DFT results

* Mo₂WO₉ (P-3m1): MACE-MPA-0 (machine-learned potential) (remark: doubtful: the cell and its end members may not have kept one structure) alloy formation enthalpy from the Pm-3m parent compounds WO₃ and MoO₃ 0.260 meV per atom